Calculated properties

Compound, Method, Result
"NV⁻ in diamond with cap Ge at (−1.48, +0.27, +0.37)% strain", "Our DFT code (PBE, 216 sites)", longitudinal zero-field splitting 2231 MHz
"NV defect in the −1 charge state in zinc-blende SiC with germanium in the side position and tin in the back position at a strain of (+2%, +0.8%, 0%)", VASP (PBE), longitudinal zero-field splitting 1485 MHz; a_iso(¹³C) at C1 70.7 MHz; dipolar coupling constant b for ¹³C on site C1 21.6 MHz